First-principles data

compound  space group  functional  result
GeAsSe  C2/m, monoclinic  r²SCAN+rVV10  high-frequency edge of the phonon DOS 315 cm-1; mean phonon frequency 165 cm-1; Debye temp. (from avg. phonon frequency) 316 K; largest phonon band gap 28 cm-1; zero-point energy correction 30.7 meV per atom; cv at 298 K 0.310 J/g·K
gallium phosphite (Ga2(HPO3)3)  P63/m, hexagonal  DFT (r2SCAN)  high-frequency edge of the phonon DOS 2541 cm-1; mean phonon frequency 663 cm-1; Debye temp. (from avg. phonon frequency) 1272 K; largest phonon band gap 1249 cm-1; zero-point energy correction 123.3 meV per atom; cv at 298 K 0.639 J/g·K
CrGaSe3  Cmc21, orthorhombic  r²SCAN+rVV10  high-frequency edge of the phonon DOS 303 cm-1; ωLO,max at Γ 303 cm-1; mean phonon frequency 174 cm-1; Debye temp. (from avg. phonon frequency) 334 K; largest phonon band gap 17 cm-1; zero-point energy correction 32.4 meV per atom
BaMn2P2O8  R-3, rhombohedral  r²SCAN+U  high-frequency edge of the phonon DOS 1174 cm-1; mean phonon frequency 435 cm-1; Debye temp. (from avg. phonon frequency) 835 K; largest phonon band gap 314 cm-1; zero-point energy correction 81.0 meV per atom; cv at 298 K 0.517 J/g·K
chantalite (CaAl2SiO8H4)  -  DFT (r2SCAN)  high-frequency edge of the phonon DOS 3779 cm-1; ωLO,max at Γ 3778 cm-1; mean phonon frequency 776 cm-1; Debye temp. (from avg. phonon frequency) 1488 K; largest phonon band gap 2686 cm-1; zero-point energy correction 144.3 meV per atom
Ti3PdSr4O12  P-1, triclinic  DFT (r2SCAN)  high-frequency edge of the phonon DOS 827 cm-1; mean phonon frequency 322 cm-1; Debye temp. (from avg. phonon frequency) 618 K; largest phonon band gap 44 cm-1; zero-point energy correction 59.9 meV per atom; cv at 298 K 0.503 J/g·K
MgRb4F6  R-3c, rhombohedral  DFT (r2SCAN)  high-frequency edge of the phonon DOS 446 cm-1; ωLO,max at Γ 446 cm-1; mean phonon frequency 188 cm-1; Debye temp. (from avg. phonon frequency) 362 K; largest phonon band gap 37 cm-1; zero-point energy correction 35.0 meV per atom
åkermanite-type CoBa2Ge2O7  -  r²SCAN+U  high-frequency edge of the phonon DOS 846 cm-1; ωLO,max at Γ 846 cm-1; mean phonon frequency 331 cm-1; Debye temp. (from avg. phonon frequency) 635 K; largest phonon band gap 156 cm-1; zero-point energy correction 61.6 meV per atom
AuLa3O6  P2/m, monoclinic  DFT (r2SCAN)  high-frequency edge of the phonon DOS 660 cm-1; ωLO,max at Γ 660 cm-1; mean phonon frequency 282 cm-1; Debye temp. (from avg. phonon frequency) 541 K; largest phonon band gap 0 cm-1; zero-point energy correction 52.4 meV per atom
Ba5P9  Fdd2, orthorhombic  r²SCAN+rVV10  high-frequency edge of the phonon DOS 472 cm-1; mean phonon frequency 181 cm-1; Debye temp. (from avg. phonon frequency) 347 K; largest phonon band gap 121 cm-1; zero-point energy correction 33.7 meV per atom; cv at 298 K 0.331 J/g·K
NiMnSe2  P-3m1  DFT (r2SCAN)  high-frequency edge of the phonon DOS 232 cm-1; ωLO,max at Γ 232 cm-1; mean phonon frequency 144 cm-1; Debye temp. (from avg. phonon frequency) 277 K; largest phonon band gap 0 cm-1; zero-point energy correction 26.8 meV per atom
GdBa2Cl7  P21/c, monoclinic  r²SCAN+rVV10  high-frequency edge of the phonon DOS 263 cm-1; ωLO,max at Γ 263 cm-1; mean phonon frequency 138 cm-1; Debye temp. (from avg. phonon frequency) 266 K; largest phonon band gap 0 cm-1; zero-point energy correction 25.7 meV per atom